Calculated properties

r2SCAN predicts that Ir interstitial migration in Ta (tantalum) (P42/mnm, tetragonal) (remark: this method missed its lab check) has an E_saddle,max − E_sub of 4.54 eV.
r2SCAN gives Ir interstitial migration in W (tungsten) (Pm-3n, cubic) (remark: this method missed its lab check) an E_saddle,max − E_sub of 8.05 eV.